First-principles data

tungsten triselenide [P6/mmm, no. 191]
functional: revPBE
N(E) within ~0.4 eV of E$_F$: 0.694 states/eV per atom

NbW [I4$_1$/amd, no. 141]
functional: LDA
N(E) within ~0.4 eV of E$_F$: 0.692 states/eV per atom

Ga$_4$Al$_2$Sb$_2$PN$_3$ [Pm, no. 6]
functional: r2SCAN
N(E) within ~0.4 eV of E$_F$: 0.206 states/eV per atom

Lu$_2$Zn$_{17}$ [R$\bar{3}$m, no. 166], +0.8% equibiaxial strain in (0001)
functional: r2SCAN
N(E) within ~0.4 eV of E$_F$: 0.213 states/eV per atom
E(ε) − E(0): 1.224 meV atom⁻¹
average in-plane stress (tensile positive): 1.644 GPa

SnRuSr2O6 [P4/mbm, tetragonal]
functional: PBEsol
N(E) within ~0.4 eV of E$_F$: 0.312 states/eV per atom
spin polarisation near the Fermi level: -14.84 %
highest spin moment of any atom: 0.999 μB
energy relative to the ordered I4/m structure: -33.30 meV atom⁻¹

SnFeBa2O6 [Cmmm, orthorhombic]
functional: PBEsol
N(E) within ~0.4 eV of E$_F$: 0.118 states/eV per atom
highest spin moment of any atom: 3.214 μB
energy per atom referenced to the P4/mmm structure: -0.72 meV atom⁻¹

Ta$_6$AlSiC$_4$ [P$\bar{6}$m2, no. 187]
functional: PW91
N(E) within ~0.4 eV of E$_F$: 0.336 states/eV per atom

NbMo$_2$N$_3$ [P$\bar{6}$m2, no. 187]
functional: PBEsol
N(E) within ~0.4 eV of E$_F$: 0.425 states/eV per atom

FeNi$_2$O$_4$ [Fd$\bar{3}$m, no. 227], +1% equibiaxial strain in (001)
functional: PBE
remark: doubtful
N(E) within ~0.4 eV of E$_F$: 0.812 states/eV per atom
E(ε) − E(0): 0.421 meV atom⁻¹
average in-plane stress (tensile positive): 0.990 GPa

Pt$_{10}$AuAlP$_2$ [Pmmm, no. 47], under biaxial strain of +2.25% in the (001) plane, other dimensions fixed
functional: AM05
remark: doubtful
N(E) within ~0.4 eV of E$_F$: 0.471 states/eV per atom

InAl$_5$N$_3$As$_3$ [P3m1, no. 156], at 8 GPa
functional: PBE
N(E) within ~0.4 eV of E$_F$: 0.259 states/eV per atom

In$_4$Al$_2$N$_5$P [Cm, no. 8], under biaxial strain of +3.6% in the (001) plane, other dimensions fixed
functional: r2SCAN+rVV10
N(E) within ~0.4 eV of E$_F$: 0.054 states/eV per atom

SrScCu$_{10}$ [P6/mmm, no. 191], +3% [0001] uniaxial strain, lateral dimensions fixed
functional: PBE
N(E) within ~0.4 eV of E$_F$: 0.500 states/eV per atom
E(ε) − E(0): 7.152 meV atom⁻¹
uniaxial stress (tension positive): 4.808 GPa

RuCo$_4$Si$_{10}$ [R$\bar{3}$m, no. 166], uniaxial strain ε = -3% along [0001]
functional: LDA
N(E) within ~0.4 eV of E$_F$: 0.394 states/eV per atom

Ti3Mo3C2O4 [P-3m1], on the lattice of Ti3Mo3C2N4
functional: vdW-DF-C09
remark: doubtful: the average over energy may be far from the value at the Fermi level itself, and can even change the other way
N(E) within ~0.4 eV of E$_F$: 0.491 states/eV per atom

TaWAl$_{10}$ [P312, no. 149]
functional: r2SCAN
remark: doubtful
N(E) within ~0.4 eV of E$_F$: 0.265 states/eV per atom

TiMo$_3$S$_4$Se$_4$ [Pmm2, no. 25], +3% equibiaxial strain in (010)
functional: r2SCAN+rVV10
remark: doubtful: the average over energy may be far from the value at the Fermi level itself, and can even change the other way
N(E) within ~0.4 eV of E$_F$: 0.304 states/eV per atom

SiZrCrN$_3$ [P3m1, no. 156]
functional: PBE
N(E) within ~0.4 eV of E$_F$: 0.239 states/eV per atom
highest spin moment of any atom: 2.021 μB

TaNb$_5$N$_6$ [Imm2, no. 44], uniaxial strain ε = -3% along [001]
functional: r2SCAN
N(E) within ~0.4 eV of E$_F$: 0.095 states/eV per atom
E(ε) − E(0): 17.27 meV atom⁻¹
uniaxial stress (tension positive): -16.89 GPa

CsGa7 [R-3m]
functional: WC
N(E) within ~0.4 eV of E$_F$: 0.197 states/eV per atom

iron monoantimonide [Cmcm, no. 63]
functional: r2SCAN
N(E) within ~0.4 eV of E$_F$: 0.714 states/eV per atom
highest spin moment of any atom: 2.149 μB

Ta$_3$WC$_4$ [C2/m, no. 12], C2/m atomic arrangement with 46% mixed pairs
functional: PBEsol
N(E) within ~0.4 eV of E$_F$: 0.290 states/eV per atom

Co$_2$Ni$_3$Si$_{10}$ [I4/mmm, no. 139], at 6 GPa
functional: BLYP
N(E) within ~0.4 eV of E$_F$: 0.209 states/eV per atom

LaMn$_3$Si$_2$ [P6/mmm, no. 191], moments aligned ferromagnetically
functional: PBE
N(E) within ~0.4 eV of E$_F$: 0.876 states/eV per atom
spin polarisation near the Fermi level: -33.48 %
highest spin moment of any atom: 1.896 μB

MnFe2Co8Ni [Cmm2], -2.4% biaxial strain in the (001) plane
functional: PBE
N(E) within ~0.4 eV of E$_F$: 1.196 states/eV per atom
spin polarisation near the Fermi level: -40.01 %
highest spin moment of any atom: 2.752 μB
average in-plane stress (tensile positive): -6.136 GPa

ReWS$_4$ [P$\bar{3}$m1, no. 164], at the lattice parameters of TaWS$_4$
functional: PBE+D3(BJ)
N(E) within ~0.4 eV of E$_F$: 0.452 states/eV per atom
spin polarisation near the Fermi level: 15.27 %
highest spin moment of any atom: 0.341 μB

SrOs4Sb12 [Im-3]
functional: r2SCAN+D3(BJ)
remark: doubtful
N(E) within ~0.4 eV of E$_F$: 0.502 states/eV per atom

VNiI$_2$F [C2/m, no. 12]
functional: LDA
N(E) within ~0.4 eV of E$_F$: 0.870 states/eV per atom
highest spin moment of any atom: 2.403 μB

V8N5 [Cmmm], on the lattice of Nb8N5
functional: optB86b-vdW
N(E) within ~0.4 eV of E$_F$: 0.948 states/eV per atom

YGa$_7$N$_8$ [Cmmm, no. 65]
functional: PBE
N(E) within ~0.4 eV of E$_F$: 0.021 states/eV per atom

Ag5In3Sb4 [Pmm2]
functional: PBE
N(E) within ~0.4 eV of E$_F$: 0.391 states/eV per atom

VNbO$_4$ [Cmmm, no. 65], AFM, alternating (010) planes
functional: PBE+U
N(E) within ~0.4 eV of E$_F$: 0.565 states/eV per atom
highest spin moment of any atom: 1.714 μB